Computed values

Task: estimate the GGA-PBEsol result for the band of the rock of CH3 bonded to Si (mixed with the antisymmetric Si-C stretch of CH3 bonded to Si; the 4th highest in wavenumber of 4 such; one mode per cell) at the reacting site after the step O-H* + SiMe3Cl → O-SiMe2Cl* + CH4 on α-cristobalite SiO2(101) with 4.9 single silanols per nm² (1.6 nm² cell) (remark: not checked against measurements; the product may have lower forms; rough, from few k-points).
Answer: in-plane IR intensity per cell (x + y) 38 km/mol